crystal; space group; method; remark; result
BaAgSn3; I4mm; hybrid DFT (HSE06); without LO-TO splitting; highest-frequency Γ mode without LO–TO splitting 165 cm-1
YAlC; No. 63; PET-OMat-S (machine-learned potential); -; lowest optical-branch frequency at the BZ center (negative for an imaginary mode) 146.5 cm-1